Simulation summary

Within r²SCAN+rVV10, a 4-atom Sn cluster on monolayer WS2 (lowest flat-lying form) (remark: the flat form isn't level) is found to have a minimum Sn–Sn distance within the cluster of 2.81 angstrom, a d_min to surface S of 2.87 angstrom, a Q_Bader of the cluster of 0.24 e, a ms of the cluster (Hirshfeld, net) of 0.0 μ_B and an adhesion energy relative to the free cluster frozen in its supported geometry (positive = bound) of 0.87 eV.
Within r²SCAN+rVV10, a 5-atom Sn cluster on bare ZrN(100) (lowest flat-lying form) is found to have a minimum Sn–Sn distance within the cluster of 3.30 angstrom, a d_min to surface N of 2.27 angstrom, a Q_Bader of the cluster of -1.37 e, a ms of the cluster (Hirshfeld, net) of 0.0 μ_B and an adhesion energy relative to the free cluster frozen in its supported geometry (positive = bound) of 11.92 eV.
Within r²SCAN+rVV10, a cluster of 5 tin atoms on the tungsten (110) surface with half a monolayer of oxygen ordered (2×1) in threefold hollow sites (lowest heaped or upright form) is found to have a minimum Sn–Sn distance within the cluster of 2.84 angstrom, a d_min to surface O of 2.19 angstrom, a Q_Bader of the cluster of 0.88 e, a ms of the cluster (Hirshfeld, net) of 0.0 μ_B and an adhesion energy relative to the free cluster frozen in its supported geometry (positive = bound) of 5.98 eV.